First-principles data

Ti13Se8S18 (#164), (0001) face
functional: r2SCAN+rVV10
WF: 6.28 eV

Ge2Te3 (#162), (10-13) face
functional: r2SCAN+rVV10
WF: 4.88 eV